Computed values

DD-PBE0 on HSE06 geometries predicts that an Au substitutional on Si (AuSi) in beta-silicon nitride (space group P6₃/m) (charge -2, spin 1/2, about C1 symmetry, nucleus: Si with 4 N at 1.66 to 1.75 Å, 3.17 Å from the atom with the most spin) (remark: the isotropic part lacks core polarization) has an isotropic ²⁹Si hyperfine coupling a of 12.5 MHz and an axial ²⁹Si hyperfine coupling b (A∥ = a + 2b) of -1.19 MHz.

DFT (r2SCAN) gives Ru interstitial migration in Ta₄N₃ (space group I4/mmm) (ordered alloy) a Bader charge of Ru (at the transition state) of -1.41 e, a magnetic moment of Ru (at the transition state) of 0.0 μB, a relaxation volume (at the transition state) of 22.5 Å³, a shortest Ru-Ta distance (at the transition state) of 2.32 Å and a shortest Ru-N distance (at the transition state) of 2.86 Å.

r²SCAN+rVV10 gives a top Hf atom (originally bonded to 6 F) carrying 2 SCH3 (the surface has 2 F fewer) on HfF₄ (100) surface (1.52 nm² supercell) (remark: a state may be metastable) a Bader charge of the Hf atom of 2.62 e, a total Bader charge of the ligands of -0.93 e, an outward displacement of the Hf atom of 0.05 Å, a length of the Hf atom's shortest bond to the surface of 2.02 Å and a number of the Hf atom's remaining bonds to the surface of 4.

DFT (r2SCAN) gives one added water molecule (whole or as two hydroxyls) in amorphous Ga-Zn oxide (Ga:Zn = 5:1) (charge 0, as two hydroxyls, with O bonded to Ga at 1.93 Å, Ga at 2.11 Å, Ga at 2.11 Å, and O bonded to Ga at 1.93 Å, Ga at 1.97 Å) (remark: a learned potential made the glass) a highest harmonic wavenumber of the defect's atoms, with the host held of 3557 cm-1 and a mean Bader charge of that O of -1.31 e.

r²SCAN ΔSCF on r²SCAN+rVV10 geometries predicts that an O atom (in CO; bonded to C) of reacted Cr(CO)6 (split into C5CrO5 (on Al and Ni) and CO (on Ni)) on bare NiAl(110) (coverage 1.08 per nm²) (remark: its lab check passed, but had no case like this; other products may be lower) has a core-level O 1s binding energy (from the Fermi level, calibrated to one measured line) of 532.33 eV.

transition-state theory on r²SCAN+rVV10 gives the reaction O-H* + Ru(tmm)(CO)3 → O-Ru(CO)3(tmm·H)* (Ru(tmm)(CO)3 = tricarbonyl(trimethylenemethane)ruthenium) at a full inhibitor layer of butanethiol (bound by BuSH + OH* → C4H9S* + H2O; 2.7 per nm²), less one molecule per cell, on a-TiO₂ with a surface OH coverage of 4.1 per nm² (surface cell area 1.46 nm², p = 10 Pa) (remark: not checked against measurements; one patch of a glass that a learned potential made; with estimated vibrations) a log10 of the prefactor of the reaction from the adsorbed state in s⁻¹ (250 °C) of 13.2 and a log10 of the rate constant of the reaction from the adsorbed state in s⁻¹ (250 °C) of 3.5.

rev-vdW-DF2 predicts that NH₃ adsorbed on C₂H₅-precovered Ru(101̄5) with 5.9 C₂H₅ per nm² (supercell area of 1.35 nm²) (remark: this method missed its lab check on clean surfaces; the layer has a lower arrangement that the search missed; the search may have missed a lower arrangement of the layer) has an adsorption energy (negative if bound) of -0.77 eV and a change in adsorption energy from the clean surface (positive if weaker) of 0.57 eV.

DD-PBE0 on HSE06 geometries gives the O–vacancy pair (OC–VC) in cubic diamond (carbon) (charge -1, spin 3/2, about Cs symmetry, nucleus: O with 2 C at 1.42 Å, part of the defect, 2.05 Å from the atom with the most spin) (remark: the ground state is unsure) an isotropic ¹⁷O hyperfine coupling a of -53.1 MHz, an axial ¹⁷O hyperfine coupling b (A∥ = a + 2b) of -6.69 MHz, a quadrupole coupling eQVzz/h of ¹⁷O of -11.9 MHz and a net spin on the atom (in its Voronoi cell) of 0.136 electrons.

DD-RSH-CAM gives a Pd substitutional on B (PdB) in h-boron nitride (space group P6₃/mmc) a distance from the Pd atom to its nearest neighbour, N (charge +1) of 1.88 Å, a displacement of the Pd atom from the lattice site (charge +1) of 1.04 Å, a distance from the Pd atom to its nearest neighbour, N (charge 0) of 1.87 Å, a displacement of the Pd atom from the lattice site (charge 0) of 1.18 Å, a distance from the Pd atom to its nearest neighbour, N (charge -1) of 2.01 Å and a displacement of the Pd atom from the lattice site (charge -1) of 1.20 Å.

ωB97M-V//ωB97X-D3(BJ) gives gaseous CH2FCF3 (name: 1,1,1,2-tetrafluoroethane) a F 2p share of the orbital emptied by vertical ionization of 62 %, a C 2p share of the orbital emptied by vertical ionization of 25 %, a H 1s share of the orbital emptied by vertical ionization of 7 % and a root-mean-square radius of the orbital emptied by vertical ionization of 1.6 Å.

HSE06 on r²SCAN geometries gives heavily carbon-doped Si₃Ge (P-4m2) with 12.5% germanium-site substitution (1.5×10²¹ cm⁻³) (non-SOC calculation, ordered alloy host at its undoped r2SCAN lattice constants, periodic neutral impurity array) (remark: not checked against measurements) a band velocity relative to the undoped band's (corrected for the array's band folding, conduction band, at the level that one electron per dopant would reach) of 0.95, a spectral weight kept by the unfolded band (conduction band, at the level that one electron per dopant would reach) of 89 %, a share of the band on C (conduction band, at the level that one electron per dopant would reach) of 3.6 % and a share of the band on the replaced atom before doping (conduction band, at the level that one electron per dopant would reach) of 4.5 %.

ωB97M-V/C-PCM//B3LYP-D4 predicts that the aqueous cleavage of the Si-F bond of Si(SiH3)3-F (a cluster model of silicon after a halogen's etch) by OH⁻ (6 further explicit waters, etchant at 1 mol/L, associative path) (remark: this method missed its lab check) has a Gibbs energy of the reactant complex relative to the separated reactants (25 °C) of 20.9 kJ/mol, a Gibbs energy of the intermediate relative to the separated reactants (adduct, 25 °C) of -14.2 kJ/mol, a Gibbs energy of the second transition state relative to the separated reactants (Si-F breaks, 25 °C) of -11.1 kJ/mol and a Gibbs energy of the product complex relative to the separated reactants (25 °C) of -28.6 kJ/mol.

r²SCAN+rVV10 gives the etch step *Ir + *Br → IrBr(g) (the Ir is an adatom, and takes Br from the terrace) on (111) surface of iridium carrying 1.0 Br per nm² on the terrace (1.02 nm² supercell) (remark: not checked against measurements) an activation barrier of 0.17 eV and a reverse barrier (from the adsorbed products) of 0.49 eV.

DD-r²SCAN + one-dimensional multiphonon theory with HSE06 coupling predicts that a B interstitial (Bᵢ) in diamond cubic silicon (space group Fd3̄m) (total magnetization (μB): 0 for q = +1, 1 for q = 0) (remark: one charge is never the lowest (negative U); the carrier changes its orbital on the way; from an extrapolated curve; other routes probably dominate; such values missed their lab check badly, and real capture can be far faster) has a direct multiphonon capture cross-section at 300 K (electron capture at charge +1) of 4e-15 cm².

DFT (PBEsol) predicts that polar orthorhombic (Pca21) ZrO2 with Ca on 3.12% of the cation sites and compensating vacancies on 1.56% of the O sites ((111) film at 0% biaxial strain, one quasi-random Zr31CaO63 cell, lowest unconstrained path found for polarization reversal in 32 formula units) (remark: not checked against measurements) has a switching barrier of 26.8 meV per formula unit.

DD-PBE0 on HSE06 geometries gives a vacancy of Hf next to a vacancy of O in HfZrO4 (space group Pc) (polar orthorhombic phase, Hf and Zr in alternate (001) planes, charge -1, spin 1/2, on the O site with 2 Hf and 1 Zr at a mean 2.11 Å, about C1 symmetry, nucleus: Hf with 8 O at 2.05 to 2.70 Å, 2.7 Å from the atom with the most spin) (remark: this charge is never the stable one; the isotropic part lacks core polarization) an isotropic ¹⁷⁷Hf hyperfine coupling a of -8.16 MHz and an axial ¹⁷⁷Hf hyperfine coupling b (A∥ = a + 2b) of -0.39 MHz.

RPBE on rescaled r²SCAN geometries gives a free-standing [100] NW (diameter 0.55 nm) of PtAl (space group P2₁3) (8-atom Al₄Pt₄ repeat unit, axial transport at 300 K) (remark: not checked against measurements; partly reconstructed from the ideal cut) a ballistic conductance of 4.96 G₀, a ballistic conductance per cross-sectional area of 1.57 ×10¹⁵ S/m², a ratio to the bulk's ballistic conductance per area of 6.78 and a ratio to the bulk's conductivity (at the same constant relaxation time) of 12.4.

LAK on r²SCAN geometries gives an O atom (bonded to 1 In, 1 Ga and 1 Zn; 2.78 Å from the defect) at an O vacancy holding one H (charge -1; as H on metal; the missing O was bonded to 1 In, 2 Ga and 1 Zn; nearest metals Ga at 1.8 Å, In at 2.5 Å, Ga at 2.5 Å, Zn at 2.7 Å and Zn at 2.9 Å) in amorphous InGaZnO4 of low density (5.53 g/cm³) (remark: such values missed their lab check; a learned potential made the glass; it may ionize in a larger cell; metals trap two of the electrons, and in HSE06 such forms are almost never as stable as charge +1; includes a lasting rearrangement of the glass) a quadrupole coupling C_Q of ¹⁷O of 4.67 MHz.

DFT (r2SCAN) predicts that an Y substitutional on Mg (YMg) in rutile magnesium fluoride (space group P4₂/mnm) has a Bader charge of the Y atom (defect charge +1) of 2.41 e.

scalar-relativistic ωB97M-V predicts that the Sr–Au pair (neutral atoms, isolated) (lowest electronic state found, relative to the separated-atom limit) (remark: not checked against measurements) has an interaction energy (1.4 Å apart) of 43.00 eV, an interaction energy (1.5 Å apart) of 28.18 eV, an interaction energy (1.6 Å apart) of 18.41 eV, an interaction energy (1.8 Å apart) of 7.446 eV, an interaction energy (2 Å apart) of 2.358 eV and an interaction energy (2.2 Å apart) of -0.118 eV.

harmonic transition-state theory on optB88-vdW//rev-vdW-DF2 predicts that the loss of one H atom from adsorbed CH₃C(O)CC(CH)O to the Mo(110) surface, leaving CH₂C(O)CC(CH)O* and H* (remark: the same calculation in rev-vdW-DF2 missed its lab check on barriers) has a log10 of the forward rate constant in s⁻¹ (200 °C) of 4.2, a log10 of the forward rate constant in s⁻¹ (300 °C) of 5.7, a log10 of the forward rate constant in s⁻¹ (400 °C) of 6.7 and a log10 of the backward rate constant in s⁻¹ (300 °C, per site at unit coverages) of 5.2.

r²SCAN+rVV10 gives wurtzite-structure AlN containing 16.7 at.% zinc and 16.7 at.% hafnium relative to total cations ((0001)-oriented film at 0% biaxial strain, single Al₃₂Zn₈Hf₈N₄₈ special quasirandom structure) (remark: this method missed its lab check) an optical permittivity perpendicular to c of 5.06 and an optical permittivity along c of 5.28.

transition-state theory on HSE06-D3(BJ)//r²SCAN+rVV10 predicts that the reaction O-H* + Hf(NMe2)4 → O-Hf(NMe2)3* + HNMe2 (Hf(NMe2)4 = tetrakis(dimethylamido)hafnium) at a full inhibitor layer of butylphosphonic acid (bound by BuPO3H2 + OH* → PC4H10O3* + H2O; 3.4 per nm²), less one molecule per cell, on a-SiO₂ with a surface OH coverage of 4.1 per nm² (surface cell area 1.45 nm², p = 10 Pa) (remark: not checked against measurements; a higher saddle may lie on the way; an unconfirmed saddle; one patch of a glass that a learned potential made; the slab has a lower form; with estimated vibrations) has a log10 of the rate constant of the reaction from the adsorbed state in s⁻¹ (250 °C) of 8.4.

ωB97M-V//ωB97X-D3(BJ) predicts that the unimolecular decomposition of the isolated Te(NH₂)₂ cation to Te(NH₂) + NH₂⁺ (remark: not checked against measurements) has a dissociation energy at 0 K of 5.63 eV.